| compound | case | method | remark | result |
|---|---|---|---|---|
| bare W(110) | H2O adsorbed on a full inhibitor layer of diethyl sulfide (bound by Et2S → C2H5S* + C2H5*; 2.7 per nm²), 1.48 nm² cell | r2SCAN+rVV10 | the reference surface relaxed to a lower form | adsorption-induced dipole moment per cell, positive if its positive end points away from the surface -0.15 e Å; work function change ΔΦ on adsorption 0.18 eV; vibrational zero-point term in the adsorption energy 0.06 eV; molar entropy of adsorption (harmonic) at 250 °C and 1 bar -128 J/(mol K) |
| amorphous HfO2 with no terminating surface groups | reaction Ru(dmbd)(CO)3 → RuC9H10O3* (in which its C bonds to the surface's O; Ru(dmbd)(CO)3 = tricarbonyl(2,3-dimethylbutadiene)ruthenium), 1.19 nm² periodic slab model | optB88-vdW//r2SCAN+rVV10 | not checked against measurements; one patch of a glass that a learned potential made | reaction energy to the adsorbed products, relative to the separated reactants -1.39 eV |
| OH-terminated amorphous SiO2 (4.1 OH nm⁻²) | TiBr4 adsorbed on a full inhibitor layer of (dimethylamino)trimethylsilane (bound by SiMe3(NMe2) + H* → SiC3H9* + C2H7N; 2.8 per nm²), less one molecule per cell,, 1.45 nm² periodic slab model | rev-vdW-DF2//r2SCAN+rVV10 | not checked against measurements; one patch of a glass that a learned potential made; the slab has a lower form | E_ads of the molecule (negative = bound) -0.44 eV |
| clean TiN(100) | reaction C2H5* → C2H4 + H* at a full inhibitor layer of iodoethane (bound by EtI → C2H5* + I*; 1.7 per nm²), 1.78 nm² periodic slab model | RPBE//r2SCAN+rVV10 | r2SCAN+rVV10 missed its lab check on layers' densities and losses | activation energy (E_act) 1.31 eV; reaction energy with products adsorbed 1.02 eV; ΔE_r (gaseous product desorbed) 1.01 eV; energy cost of desorbing the volatile by-product -0.01 eV |